At the r2SCAN+rVV10 level, IrTaO<sub>5</sub> [No. 14] shows a formation enthalpy of -1.93 eV atom⁻¹.
At the r2SCAN+rVV10 level, RbPbCl3 [R3m] shows a formation enthalpy of -1.73 eV atom⁻¹.